DFT results

Q: What does RPBE//rev-vdW-DF2 give for the elementary step cyclo[CH(CH2CH3)CH2CH2CH2CH2]* → cyclo[C(CH2CH3)CH2CH2CH2CH2]* + H* on the Al/Co-terminated CoAl(110) surface (remark: the reactant is unbound in this method, so this means little)?
A: The activation barrier relative to the adsorbed reactant is 1.31 eV.

Task: estimate the r2SCAN+rVV10//rev-vdW-DF2 result for Mo(OH)Cl2* → Mo(OH)Cl* + Cl* on the Mo/N-terminated β-Mo2N(001) surface (remark: the same calculation in rev-vdW-DF2 missed its lab check).
Answer: activation barrier relative to the adsorbed reactant 0.04 eV

Task: estimate the RPBE//rev-vdW-DF2 result for CHNH(a) → CNH(a) + H(a) on the Si-terminated (112) face of the tetragonal polymorph of MoSi2.
Answer: activation barrier relative to the adsorbed reactant 1.09 eV

Q: What does r2SCAN+rVV10//rev-vdW-DF2 give for the elementary step SiFCH3* → SiCH3* + F* at the Ni/Si-terminated (111) surface of NiSi (remark: the same calculation in rev-vdW-DF2 missed its lab check)?
A: The activation barrier relative to the adsorbed reactant is 0.39 eV.

Task: estimate the r2SCAN+rVV10//rev-vdW-DF2 result for the reaction CH2C(O)NC* → CHC(O)NC* + H* on Ru(10-15) (remark: the same calculation in rev-vdW-DF2 missed its lab check).
Answer: activation barrier relative to the adsorbed reactant 0.73 eV

Task: estimate the optB88-vdW//rev-vdW-DF2 result for *CHOH → *HCO + *H over Mo(321) (remark: the same calculation in rev-vdW-DF2 missed its lab check).
Answer: activation barrier relative to the adsorbed reactant 0.47 eV

Q: What does rev-vdW-DF2 give for *CH3NCH2O → *CH3NCHO + *H over Cu(111) (remark: this method missed its lab check)?
A: The activation barrier relative to the adsorbed reactant is 0.71 eV.

Task: estimate the rev-vdW-DF2 result for dissociation of adsorbed SiH2Cl into SiHCl* and H* on Si-terminated TaSi2(10-12) (remark: this method missed its lab check; further bonds break past the saddle).
Answer: activation barrier relative to the adsorbed reactant 0.05 eV

Q: What does rev-vdW-DF2 give for the reaction AlH(Me-amd)* → Al(Me-amd)* + H* on Ir(111) (Me-amd: N,N'-dimethylacetamidinate) (remark: this method missed its lab check; a bond is so stretched that an adsorbate may be little more than its pieces)?
A: The activation barrier relative to the adsorbed reactant is 0.18 eV.

Q: What does optB88-vdW//rev-vdW-DF2 give for the reaction CHCHCH* → CHCHC* + H* on Si-terminated tetragonal WSi2(112) (remark: the same calculation in rev-vdW-DF2 missed its lab check)?
A: The activation barrier relative to the adsorbed reactant is 0.83 eV.

Q: What does r2SCAN+rVV10//rev-vdW-DF2 give for *CHCHC → *CCHC + *H over Ni(111) (remark: the same calculation in rev-vdW-DF2 missed its lab check)?
A: The activation barrier relative to the adsorbed reactant is 0.82 eV.

Q: What does RPBE//rev-vdW-DF2 give for the reaction Al(acac)(CH3)2* → Al(acac)(CH3)* + CH3* on Al-terminated θ-CuAl2(001) (acac: acetylacetonate)?
A: The activation barrier relative to the adsorbed reactant is 0.63 eV and the apparent activation energy relative to the gas-phase reactant is 0.39 eV.

Task: estimate the RPBE//rev-vdW-DF2 result for scission of surface-bound CHNH into surface-bound CH and NH on Rh(111).
Answer: activation barrier relative to the adsorbed reactant 1.09 eV

Q: What does r2SCAN+rVV10//rev-vdW-DF2 give for the reaction Ti(CH3CH(CH3)O)3(NH3)* → Ti(CH3CH(CH3)O)2(NH3)* + CH3CH(CH3)O* on N/Ti-terminated TiN(100) (remark: the same calculation in rev-vdW-DF2 missed its lab check)?
A: The activation barrier relative to the adsorbed reactant is 1.36 eV.

Task: estimate the RPBE//rev-vdW-DF2 result for the reaction Ta(CH3NCH2)* → Ta* + CH3NCH2* on Al-terminated Al3Ta(110).
Answer: activation barrier relative to the adsorbed reactant 1.44 eV

Q: What does RPBE//rev-vdW-DF2 give for PO* dissociation to O* and P* on the Co(0001) surface?
A: The activation barrier relative to the adsorbed reactant is 0.91 eV.

Q: What does r2SCAN+rVV10//rev-vdW-DF2 give for the CHCHCHCHCCCHCH* → CHCHCCCHCH* + C2H2* step on the Si-terminated IrSi(011) surface, indexed with b < a < c (remark: the same calculation in rev-vdW-DF2 missed its lab check)?
A: The activation barrier relative to the adsorbed reactant is 1.36 eV.

Q: What does RPBE//rev-vdW-DF2 give for SiH2OC(CH3)(CHC(CH3)(O))(ads) → SiHOC(CH3)(CHC(CH3)(O))(ads) + H(ads) on CoSi(100) (Co/Si-terminated) (remark: the top lies below the separated reactants or products)?
A: The activation barrier relative to the adsorbed reactant is 0.35 eV.

Task: estimate the RPBE//rev-vdW-DF2 result for CCCCC(ads) → CCC(ads) + C2(ads) on NbSi2(10-12) with Si termination (remark: the surface itself rearranges).
Answer: activation barrier relative to the adsorbed reactant 1.04 eV

Task: estimate the r2SCAN+rVV10//rev-vdW-DF2 result for the SiCl3CH2CHCH2* → CH2CHCH2* + SiCl3* step on the Si-terminated PtSi(011) surface, indexed with b < a < c (remark: the same calculation in rev-vdW-DF2 missed its lab check; a lower path, on which other bonds change too, may exist).
Answer: activation barrier relative to the adsorbed reactant 1.69 eV and apparent activation energy relative to the gas-phase reactant -0.44 eV

Task: estimate the r2SCAN+rVV10//rev-vdW-DF2 result for the loss of the acac ligand from Al(acac)(CH3)* yielding Al(CH3)* + acac* on the Al/Ni termination of NiAl(110) (acac: acetylacetonate) (remark: the same calculation in rev-vdW-DF2 missed its lab check; DFT didn't follow the whole path).
Answer: activation barrier relative to the adsorbed reactant 1.07 eV

Q: What does optB88-vdW//rev-vdW-DF2 give for the elementary step SiH2Cl2* → SiHCl2* + H* on the Ru/Si-terminated (110) surface of RuSi in the CsCl structure type (remark: the same calculation in rev-vdW-DF2 missed its lab check; it probably has a faster way to split)?
A: The activation barrier relative to the adsorbed reactant is 0.28 eV and the apparent activation energy relative to the gas-phase reactant is -1.23 eV.

Q: What does optB88-vdW//rev-vdW-DF2 give for dissociation of adsorbed CH3CH2CH2C into CH3CH2CHC* and H* on Al-terminated Al3Ti(110) (remark: the same calculation in rev-vdW-DF2 missed its lab check)?
A: The activation barrier relative to the adsorbed reactant is 0.60 eV.

Q: What does RPBE//rev-vdW-DF2 give for the elementary step PH3* → PH2* + H* at the Al/Rh-terminated (110) surface of RhAl (remark: the saddle is mainly another motion than the bond's breaking)?
A: The activation barrier relative to the adsorbed reactant is 0.22 eV and the apparent activation energy relative to the gas-phase reactant is -0.88 eV.

Q: What does RPBE//rev-vdW-DF2 give for the surface reaction Ta(HCl)(NH)* → Ta(NH)* + HCl* on the N termination of ε-phase TaN(10-11) (remark: a lower path, on which other bonds change too, may exist; a reactant or product has no intact minimum; further bonds break past the saddle)?
A: The activation barrier relative to the adsorbed reactant is 0.44 eV.

Task: estimate the rev-vdW-DF2 result for the elementary step AlClI3* → AlI3* + Cl* at the Al/Ir-terminated (110) surface of IrAl (remark: this method missed its lab check; a bond is so stretched that an adsorbate may be little more than its pieces; the path may rise further; the barrier may be far too high, as the path may not begin at the reactant's lowest pose; only an estimate, as no saddle converged).
Answer: activation barrier relative to the adsorbed reactant 1.41 eV